At the LDA level, Ba4Sr2AlGaO2 (space group I4/mmm) shows a volume per atom of 28.5 Å^3/atom.

According to r2SCAN, a neutral Pd vacancy in La2PdAs (space group Cmcm) (32-atom cell) has a mean outward displacement of first-shell atoms from the defect site of 0.040 Å and a largest atomic shift in the host crystal of 0.114 Å.